Calculated properties

According to r2SCAN+rVV10, Ni<sub>2</sub>ScTe<sub>3</sub> (space group P2<sub>1</sub>/m) has a mean Bader charge (Ni) of -0.09 e, a mean Bader charge (Sc) of 1.60 e and a mean Bader charge (Te) of -0.47 e.
At the r2SCAN+rVV10 level, Y<sub>8</sub>GeSb<sub>5</sub> (space group I-4) shows a mean Bader charge (Y) of 1.51 e, a mean Bader charge (Ge) of -2.24 e and a mean Bader charge (Sb) of -1.96 e.
At the r2SCAN+rVV10 level, TaP<sub>4</sub>S<sub>5</sub>Cl<sub>5</sub> (space group P-1) shows a mean Bader charge (Ta) of 2.56 e, a mean Bader charge (P) of 0.82 e, a mean Bader charge (S) of -0.62 e and a mean Bader charge (Cl) of -0.55 e.
At the r²SCAN level, ZnGa<sub>5</sub>Sn (space group P4/mmm) shows a mean Bader charge (Zn) of 0.11 e, a mean Bader charge (Ga) of -0.04 e and a mean Bader charge (Sn) of 0.12 e.
At the r2SCAN+rVV10 level, Zr<sub>6</sub>CI<sub>12</sub> (space group R-3) shows a mean Bader charge (Zr) of 1.61 e, a mean Bader charge (C) of -2.53 e and a mean Bader charge (I) of -0.60 e.
At the r²SCAN level, Pr<sub>6</sub>Pd<sub>13</sub>Cd<sub>4</sub> (space group Im-3m) shows a mean Bader charge (Pr) of 1.54 e, a mean Bader charge (Pd) of -0.73 e and a mean Bader charge (Cd) of 0.05 e.
According to r2SCAN+rVV10, CeYH<sub>2</sub>Br<sub>4</sub> (space group P-6m2) has a mean Bader charge (Ce) of 1.86 e, a mean Bader charge (Y) of 2.03 e, a mean Bader charge (H) of -0.62 e and a mean Bader charge (Br) of -0.66 e.
At the r²SCAN level, SrAlVO<sub>5</sub> (space group C2/c) shows a mean Bader charge (Sr) of 1.65 e, a mean Bader charge (Al) of 2.59 e, a mean Bader charge (V) of 2.25 e and a mean Bader charge (O) of -1.30 e.
At the r²SCAN level, W<sub>2</sub>CrFe<sub>3</sub> (space group R-3m) shows a mean Bader charge (W) of 0.19 e, a mean Bader charge (Cr) of 0.31 e and a mean Bader charge (Fe) of -0.23 e.
At the r²SCAN level, BaCa<sub>2</sub>MoO<sub>6</sub> (space group R-3) shows a mean Bader charge (Ba) of 1.64 e, a mean Bader charge (Ca) of 1.56 e, a mean Bader charge (Mo) of 2.87 e and a mean Bader charge (O) of -1.27 e.
According to r²SCAN, Ti7P4 (space group C2/m) has a mean Bader charge (Ti) of 1.12 e and a mean Bader charge (P) of -1.97 e.
According to r²SCAN, HfRu<sub>2</sub>RhB (space group P4/mmm) has a mean Bader charge (Hf) of 1.83 e, a mean Bader charge (Ru) of -0.50 e, a mean Bader charge (Rh) of -0.67 e and a mean Bader charge (B) of -0.16 e.
At the r²SCAN level, NiTeSe<sub>2</sub> (space group R-3m) shows a mean Bader charge (Ni) of 0.56 e, a mean Bader charge (Te) of 0.23 e and a mean Bader charge (Se) of -0.39 e.
According to r²SCAN, Mn3Al4 (space group C2/m) has a mean Bader charge (Mn) of -0.45 e and a mean Bader charge (Al) of 0.34 e.
At the r2SCAN+rVV10 level, Fr<sub>2</sub>MnVS<sub>4</sub> (space group C2/c) shows a mean Bader charge (Fr) of 0.84 e, a mean Bader charge (Mn) of 1.11 e, a mean Bader charge (V) of 1.51 e and a mean Bader charge (S) of -1.07 e.
At the r²SCAN level, TmNiAl4 (space group Cmcm) shows a mean Bader charge (Tm) of 1.43 e, a mean Bader charge (Ni) of -3.75 e and a mean Bader charge (Al) of 0.58 e.
According to r²SCAN, CaY<sub>3</sub>Ga<sub>2</sub> (space group Pmc2<sub>1</sub>) has a mean Bader charge (Ca) of 1.19 e, a mean Bader charge (Y) of 1.27 e and a mean Bader charge (Ga) of -2.50 e.
At the r²SCAN level, YIr<sub>2</sub>GaB (space group Cmcm) shows a mean Bader charge (Y) of 1.87 e, a mean Bader charge (Ir) of -1.26 e, a mean Bader charge (Ga) of 0.42 e and a mean Bader charge (B) of 0.23 e.
According to r²SCAN, ScRh3Ga2 (space group P-3m1) has a mean Bader charge (Sc) of 1.58 e, a mean Bader charge (Rh) of -0.83 e and a mean Bader charge (Ga) of 0.46 e.
According to r2SCAN+U, Ni2Fe3P6TeO24 (space group R3) has a mean Bader charge (Ni) of 1.46 e, a mean Bader charge (Fe) of 2.07 e, a mean Bader charge (P) of 3.89 e, a mean Bader charge (Te) of 2.89 e and a mean Bader charge (O) of -1.47 e.
According to r²SCAN, Sc<sub>5</sub>Ir<sub>6</sub>Al (space group Immm) has a mean Bader charge (Sc) of 1.63 e, a mean Bader charge (Ir) of -1.70 e and a mean Bader charge (Al) of 2.02 e.
At the r²SCAN level, Sc<sub>3</sub>HfZr<sub>4</sub> (space group Pmn2<sub>1</sub>) shows a mean Bader charge (Sc) of 1.09 e, a mean Bader charge (Hf) of -1.33 e and a mean Bader charge (Zr) of -0.49 e.
According to r²SCAN, YMg<sub>3</sub>Ni<sub>7</sub>Rh (space group R3m) has a mean Bader charge (Y) of 1.58 e, a mean Bader charge (Mg) of 1.58 e, a mean Bader charge (Ni) of -0.72 e and a mean Bader charge (Rh) of -1.32 e.
According to r²SCAN, Ni<sub>3</sub>AuGe<sub>6</sub> (space group R-3m) has a mean Bader charge (Ni) of -0.29 e, a mean Bader charge (Au) of -0.49 e and a mean Bader charge (Ge) of 0.23 e.
According to r²SCAN, MoMnRh14 (space group P4/mmm) has a mean Bader charge (Mo) of 1.03 e, a mean Bader charge (Mn) of 0.92 e and a mean Bader charge (Rh) of -0.14 e.
At the r²SCAN level, YCu<sub>6</sub>Al<sub>5</sub> (space group Fddd) shows a mean Bader charge (Y) of 1.63 e, a mean Bader charge (Cu) of -1.28 e and a mean Bader charge (Al) of 1.21 e.
At the r²SCAN level, La<sub>2</sub>Zn<sub>2</sub>Sn (space group Cmmm) shows a mean Bader charge (La) of 1.26 e, a mean Bader charge (Zn) of -0.63 e and a mean Bader charge (Sn) of -1.24 e.
According to r2SCAN+rVV10, Na<sub>3</sub>Sc<sub>3</sub>TiTe<sub>8</sub> (space group R-3m) has a mean Bader charge (Na) of 0.85 e, a mean Bader charge (Sc) of 1.70 e, a mean Bader charge (Ti) of 1.59 e and a mean Bader charge (Te) of -1.15 e.
At the r2SCAN+U level, ZnMoF<sub>5</sub> (space group P2<sub>1</sub>/c) shows a mean Bader charge (Zn) of 1.54 e, a mean Bader charge (Mo) of 2.21 e and a mean Bader charge (F) of -0.75 e.
At the r2SCAN+rVV10 level, Na<sub>2</sub>CaCdSb<sub>2</sub> (space group Pmc2<sub>1</sub>) shows a mean Bader charge (Na) of 0.81 e, a mean Bader charge (Ca) of 1.41 e, a mean Bader charge (Cd) of 0.10 e and a mean Bader charge (Sb) of -1.56 e.
According to r²SCAN, Na3MnTi2Se6 (space group P-1) has a mean Bader charge (Na) of 0.85 e, a mean Bader charge (Mn) of 1.20 e, a mean Bader charge (Ti) of 1.71 e and a mean Bader charge (Se) of -1.20 e.
According to r²SCAN, Rb<sub>3</sub>Y<sub>2</sub>(BO<sub>3</sub>)<sub>3</sub> (space group Pna2<sub>1</sub>) has a mean Bader charge (Rb) of 0.86 e, a mean Bader charge (Y) of 2.28 e, a mean Bader charge (B) of 2.39 e and a mean Bader charge (O) of -1.59 e.